DFT results

Crystal & Space group & Case & Functional & Remark & Result \\
\hline
an extra Ga atom in amorphous Ta36Si14N50 & - & relaxed from the largest voids, mean over sites & DFT-r2SCAN & this method missed its lab check; a learned potential made the glass; the glass settled further at some sites; single hops understate the barrier to diffusion & E$_m$ of the easiest single hop 1.55 eV; saddle-point solution energy of the lowest-barrier hop vs. bulk Ga 2.48 eV \\
clean copper (111) surface & - & tetrakis(dimethylamido)hafnium adsorbed on a full inhibitor layer of butylphosphonic acid (bound by BuPO3H2 → PC4H10O3* + ½ H2; 5.4 per nm²), surface cell area 1.48 nm², p = 10 Pa & transition-state theory on optB88-vdW//r²SCAN+rVV10 & not checked against measurements; with estimated vibrations & log10(equilibrium coverage) of the molecularly adsorbed species at 250 °C, as a fraction of sites and with reactions neglected -8.9 \\
(2×2)-O/Ru(0001) (0.25 ML, hcp hollow) & - & C atom (bonded to N and 3 C) of intact adsorbed tBuNH2, surface coverage 0.99 nm⁻² & r²SCAN+rVV10 & - & C–N bond length 1.51 Å; length of the shortest carbon–carbon bond 1.52 Å; length of the longest carbon–carbon bond 1.53 Å; height relative to the topmost heavy atom of the surface before adsorption 2.3 Å \\
reaction in which HO$_2$⁻ in water oxidizes the silicon–silicon bond of the Si model cluster Si(SiH$_3$)$_2$F-SiH$_3$ & - & microsolvated by 3 additional H2O, c(etchant) = 1 mol/L, oxidation in multiple steps & LC-ωPBE-D3(BJ)/SMD//B3LYP-D4 & this method missed its lab check; no saddle was found, so a constrained structure stands in for it & Gibbs free energy of the first transition state (Si-O bond formation) relative to the separated reactants at 25 °C 24.7 kJ mol⁻¹ \\
bare rutile TiO2(110) & - & reaction HfCl4 → HfCl3* + Cl* (dissociative adsorption), slab model with a 1.15 nm² lateral cell & r²SCAN+rVV10 & sensitive to the slab's thickness & Hf-O internuclear distance across the new bond in the optimized product structure 1.92 Å; Cl-Ti internuclear distance across the new bond in the optimized product structure 2.25 Å \\
Zr(NEtMe)4 adsorbed on bare W(110) & - & coverage 0.67 × 10¹⁴ cm⁻², molecular state & rev-vdW-DF2 & - & shortest bond from adsorbate N to surface W 2.29 Å \\
zinc-blende ZnS & F$\bar{4}$3m & As at the S position (AsS), dopant-favourable growth limit, (Δμ_As, Δμ_S) = (-0.22, -1.75) eV with respect to the elements & r²SCAN with HSE06 band edges & not checked against measurements & ΔE$_f$(q = +2) with the Fermi energy at the VBM 0.90 eV; ΔE$_f$(q = +1) with the Fermi energy at the VBM 0.79 eV; ΔE$_f$(q = -1) with the Fermi energy at the VBM 2.50 eV; ΔH$_f$ (E$_F$ = E$_{VBM}$ + E$_g$/2) 0.81 eV \\
a stack of α-In2Se3-type Ga2Se3 (fourfold side up), α-In2Se3-type Ga2Se3 (fourfold side down) and α-In2Se3-type Ga2Se3 (fourfold side down) (bottom to top) in AcBbA BcCaB CaAbC stacking & - & sites lettered from the bottom, anions in capitals & r²SCAN+rVV10 & not checked against measurements; rough, as the gap is nearly or fully closed & per-interface interlayer cohesive energy 15.97 meV/Å^2; electrostatic potential offset between vacuum plateaus (top minus bottom) -1163.6 mV; OOP 2D polarization (positive when pointing up) -10.303 pC/m \\
(10$\bar{1}$4) NiCl$_2$ surface & - & reaction Ni* + NH3(g) → Ni(NH3)* at a top Ni atom (originally bonded to 5 Cl), periodic surface cell, 1.44 nm² in area & RPBE//r²SCAN+rVV10 & not checked against measurements & ΔE$_{uptake}$ of the ligand -0.71 eV \\
quartz (SiO$_2$) & P3$_2$21 & As–Ge complex (AsSi–GeSi), charge state -1 & DFT-r2SCAN & - & QTAIM charge of a single O atom 0.8 Å away from the defect centre -1.21 e; QTAIM charge of a single O atom 2.2 Å away from the defect centre -1.48 e; QTAIM charge of a single O atom 2.3 Å away from the defect centre -1.47 e; mean Bader charge on 2 O atoms at 2.8 Å from the defect centre -1.44 e; QTAIM charge of a single O atom 2.9 Å away from the defect centre -1.47 e; QTAIM charge of a single O atom 3.0 Å away from the defect centre -1.47 e \\
surface reaction Al(CH$_3$CH(CH$_2$)CH$_3$)Cl(ads) → AlCl(ads) + CH$_3$CH(CH$_2$)CH$_3$(ads) on Al$_3$Sc(111) with Al/Sc termination & - & - & r²SCAN+rVV10//rev-vdW-DF2 & this method puts whole depositions too far uphill & ΔE$_{rxn}$ (species adsorbed separately) 0.32 eV \\
Si(110) with H termination away from the reaction site & - & reaction Si2H6(g) → SiH3* + SiH3* (dissociative adsorption) at two top atoms that surface each other across a trough (bare Si and bare Si), slab model with a 1.25 nm² lateral cell & r²SCAN+rVV10 & - & d(Si–Si) in the product, shorter of two new bonds 2.34 Å; length of the longer of the two new Si–Si bonds in the product 2.35 Å \\